Q: What does non-spin-polarized r2SCAN+rVV10//rev-vdW-DF2 in VASP give for the reaction CH2CHCHCH2O* → CH2CHCHCHO* + H* on Rh(111) (remark: the same calculation in rev-vdW-DF2 missed its lab check; these minima needn't be the lowest)?
A: The E$_a$,fwd (from the adjacent pre-TS minimum) is 0.137 eV and the E$_{TS}$ − E(local minimum just after the TS) is 0.847 eV.

Q: What does r2SCAN ΔSCF on r2SCAN+rVV10 geometries give for a C atom (in a molecule with no bond to the surface; bonded to 3 H and Si; C-Si 1.84 Å) of intact adsorbed SiMe3Cl on amorphous Al$_2$O$_3$ with a surface OH density of 7.2 nm⁻² (surface coverage 0.90 nm⁻²) (remark: not checked against measurements; one small patch, and a learned potential made the glass; the surface is metastable, as it has a lower form; at best metastable, as a reacted form is lower)?
A: The C 1s binding energy shift relative to C bonded to 3 H and one Si in gas-phase SiMe3Cl is -1.59 eV, the initial-state part of the C 1s shift (relative to C bonded to 3 H and Si in gaseous SiMe3Cl) is -0.47 eV and the final-state (screening) part of the C 1s shift (relative to C bonded to 3 H and Si in gaseous SiMe3Cl) is -1.12 eV.

Q: What does PBEsol ΔSCF on r2SCAN+rVV10 geometries give for a C atom (in C5H13O2Si; bonded to 2 H, C and Si) of the adsorbed product of the step O-H* + Si(nPr)(OMe)3 → O-Si(nPr)(OMe)2* + MeOH on amorphous SiO$_2$ with a surface OH density of 4.1 nm⁻² (surface coverage 0.69 nm⁻²) (remark: its lab check passed, but had no case like this; one small patch, and a learned potential made the glass; the surface is metastable, as it has a lower form; the product may have lower forms)?
A: The C 1s core-level binding energy (CLBE, from the surface's pre-adsorption vacuum level, aligned to one measured peak) is 290.44 eV.

Q: What does HISS + transition-state theory with r2SCAN prefactors give for oxygen vacancy in low-density amorphous InGaZnO$_4$ (5.24 g/cm³) (independent structural model 7 with 168 atoms) (remark: a learned potential made the glass; not checked against measurements; corrected for the glass's own relaxation; a lower path may be missing)?
A: The lg(D / cm² s⁻¹) at 100 °C for q = +2 is -21.3, the lg(D / cm² s⁻¹) at 200 °C for q = +2 is -17.0, the lg(D / cm² s⁻¹) at 300 °C for q = +2 is -14.2 and the lg(D / cm² s⁻¹) at 400 °C for q = +2 is -12.2.

Task: estimate the ωB97M(2)//PBE0-D3(BJ) result for the gas-phase reaction [Ti(SH)4]2 → 2 Ti(SH)4 (remark: not checked against measurements).
Answer: dissociation enthalpy at 298 K 102.1 kJ mol⁻¹

Task: estimate the r²SCAN result for a C vacancy in a stack of monoclinic HfO2(001) between TaC(001) electrodes (in the electrode's outer plane at interface 1, at a site bonded to 1 Hf + 5 Ta, 7.5×10¹³ per cm²) (remark: one site in one model).
Answer: minimum Hf–Ta separation across the vacancy 3.07 Å

Q: What does r2SCAN + Boltzmann transport give for bcc Mo(100) with one adsorbed Ta atom per cell (159 Å² surface cell) (remark: this method missed its lab check; the bare face reconstructs in this cell)?
A: The diffusivity of surface scattering, 1 - p (0 if perfectly specular) is 0.714, the surface-scattering contribution to the resistivity–thickness product per surface, thick-film limit is 9.13 μΩ cm nm, the diffuse scattering cross section per defect is 12.7 Å² and the increase in ρt over the clean surface, normalized to 1 defect per nm² is 1.62 μΩ cm nm.

Task: estimate the PBE0-D3(BJ)//ωB97X-D3(BJ) result for gaseous FeOCl2⁻ (sextet, anion of: dichlorooxoiron) (remark: the quartet is spin-contaminated, so the true gap may differ much).
Answer: ΔE$_{elec}$ (quartet − sextet) 0.39 eV

Task: estimate the rev-vdW-DF2 result for Al(N(CH3)2)(CH3) adsorbed on W(110) (remark: this method missed its lab check).
Answer: formation energy ΔE$_f$ with respect to solid aluminum and gaseous CH$_4$, NH$_3$ and H$_2$ -0.08 eV

Task: estimate the r²SCAN result for C54 TiSi2(001) with one adsorbed Al atom per cell (157 Å² surface cell, with a the shortest axis and c the longest) (remark: the bare face reconstructs in this cell).
Answer: d_Si-Al (mean, added atom–substrate bonds) 2.43 Å and d_Ti-Al (mean, added atom–substrate bonds) 3.03 Å

Task: estimate the transition-state theory on optB88-vdW//r2SCAN+rVV10 result for the reaction HfCp(NMe2)3 → C11H22HfN3* + H* (by C-H scission; HfCp(NMe2)3 = (cyclopentadienyl)tris(dimethylamido)hafnium) at a full inhibitor layer of benzenethiol (bound by PhSH → C6H5* + S* + ½ H2; 1.9 per nm²) on Ru(0001) (clean surface) (at a gas pressure of 10 Pa, in a 1.57 nm² simulation cell) (remark: not checked against measurements; a product has no bond to the surface, and might desorb; the inhibitors move aside, over an unknown barrier; with estimated vibrations).
Answer: log10 of the reverse rate constant in s⁻¹ at 250 °C 5.9

Task: estimate the transition-state theory on optB88-vdW//r2SCAN+rVV10 result for the reaction N-H* + Si3H8 → N-SiH2(SiH3)* + SiH4 on amorphous Si2N2O with 1.7 NH2, 3.4 OH and 3.4 NH per nm² (1.18 nm² cell, gas at 10 Pa) (remark: r2SCAN+rVV10 missed its lab check on sticking probabilities; its edge-sharing tetrahedra may be unusually reactive; one patch of a glass that a learned potential made; the slab has a lower form; with estimated vibrations).
Answer: log10 of the site-normalized net reaction rate in s⁻¹ at 150 °C, with competing channels neglected -13.2, log10 of the site-normalized net reaction rate in s⁻¹ at 250 °C, with competing channels neglected -10.9, log10 of the site-normalized net reaction rate in s⁻¹ at 350 °C, with competing channels neglected -9.3 and log10 of the site-normalized net reaction rate in s⁻¹ at 450 °C, with competing channels neglected -8.2

Task: estimate the HSE06 result for an O atom (bonded to 1 Si at 1.59 Å and 1 Al at 1.78 Å with an angle of 132°; 2.7 Å from the defect's centre; 1.3 Å into the amorphous SiO2 from the interface) at an O vacancy (charge 0; 1.2 Å into the amorphous Al2O3 from the interface) in a stack of all-amorphous Al$_2$O$_3$-on-SiO$_2$ stack (remark: one small model of the interface).
Answer: IAO partial charge on O in the ground state -0.96 e

Q: What does HSE06 give for wurtzite AlN co-doped with Zn (25% of cation sites) and Mo (8.33% of cation sites) (zero external stress, random alloy modelled by one Al$_{32}$Zn$_{12}$Mo$_4$N$_{48}$ SQS, no domain walls) (remark: not checked against measurements)?
A: The elastic stiffness coefficient c11 (Voigt notation) is 306 GPa, the elastic stiffness coefficient c12 (Voigt notation) is 119 GPa, the elastic stiffness coefficient c13 (Voigt notation) is 101 GPa, the elastic stiffness coefficient c33 (Voigt notation) is 302 GPa and the elastic stiffness coefficient c44 (Voigt notation) is 88 GPa.

Q: What does r²SCAN give for As on Ga's site next to Be on Ga's site in zinc-blende GaAs (F-43m) (charge -1, Cs symmetry, local vibrational mode: the highest of 3)?
A: The mode kinetic energy fraction on the defect Be is 0.93, the fraction of the mode's kinetic energy on one As atom 2.28 Å from the defect Be atom is 0.03 and the angular deviation from ⟨100⟩ of the motion of the beryllium atom in the defect is 11 °.

Q: What does rev-vdW-DF2 give for the band of the P-H stretch of PH2 bonded to Si (2 modes per cell) at the reacting site after the step PH3(g) → PH2* + H* (at the two atoms of one dimer (bare Si and bare Si)) on silicon (001) (clean, 2x1 reconstruction) (2.4 nm² supercell) (remark: not checked against measurements; the product may have lower forms)?
A: The surface-normal component of the infrared intensity per cell is 3.6 km/mol.